Compound & Space group & Case & Method & Remark & ²⁹Si isotropic hyperfine coupling constant [MHz] & ²⁹Si anisotropic HFCC A_aniso (A∥ = A_iso + 2A_aniso) [MHz] \\
\hline
Si & - & Cu_{i}-Zn_{Si} associate, charge +1, spin 1, about C3v symmetry, nucleus: Si with 1 Zn at 2.27 Å and 3 Si at 2.33 Å, 4.11 Å from the atom with the most spin & r2SCAN on HSE06 geometries & the ground state is unsure; probably depends on the cell's size; the isotropic part lacks core polarization & 2.93 & 0.90 \\
4H-CSi & P63mc, #186 & O_{i}-N_{i} associate, 4H polytype, charge +2, spin 1/2, about Cs symmetry, nucleus: Si with 1 N at 1.68 Å, 1 O at 1.74 Å and 2 C at 1.77 Å, 1.68 Å from the atom with the most spin & r2SCAN on HSE06 geometries & the isotropic part lacks core polarization & 19.2 & -0.50 \\
quartz (O2Si) & P3221, #154 & C_{Si}-C_{O} associate, charge +1, spin 1/2, about C1 symmetry, nucleus: Si with 4 O at 1.59 to 1.70 Å, 4.01 Å from the atom with the most spin & HSE & the isotropic part lacks core polarization & -5.25 & -0.81 \\
beta-N4Si3 & - & Mn_{Si} center, charge 0, spin 3/2, about Cs symmetry, nucleus: Si with 4 N at 1.72 to 1.73 Å, 3.03 Å from the atom with the most spin & HSE & the isotropic part lacks core polarization & -3.28 & -0.71 \\